First-principles data

Task: estimate the r2SCAN+rVV10 result for the (100) surface of YRu2GeSi [I4mm] (6.2 Å film).
Answer: density of states within about 0.2 eV of the Fermi level 0.646 states/eV per atom

Task: estimate the PBEsol result for Co5BSi2(101) [I4/mcm] (film 5.8 angstroms in thickness).
Answer: density of states within about 0.2 eV of the Fermi level 1.022 states/eV per atom, spin polarisation near the Fermi level -43.90 % and largest spin moment on one atom 1.027 μB

Task: estimate the HISS result for Ru3RhAl4(100) [I4/mmm] (film 8.4 angstroms in thickness).
Answer: density of states within about 0.2 eV of the Fermi level 0.296 states/eV per atom

Task: estimate the SG4 result for Hf5Fe4Cu [P4/mmm].
Answer: density of states within about 0.2 eV of the Fermi level 0.499 states/eV per atom